DFT results

[r2SCAN+rVV10] BiInTe (No. 62): formation energy of a surface Te vacancy = 1.54 eV
[r2SCAN+D4] hexagonal GST-147, element: Te, face: (0 0 1): formation energy of a surface Te vacancy = 1.40 eV